First-principles data

half-Heusler ZrNiGe
functional: MS2
electron band mass: 0.66 mₑ

tetragonal rubidium azide in P4/mmm, tetragonal, at a pressure of 12 GPa
functional: r2SCAN meta-GGA
electron band mass: 0.57 mₑ